With HSE06 hybrid DFT, we obtain for Mn5Ga2Ge (I-4m2) (remark: not the ground state) a volume of 17 Å³ per atom.

Calculations on BaPdAgBiSb (Pma2) (at 1.5 GPa) with DFT (PBEsol) yield a volume of 25 Å³ per atom.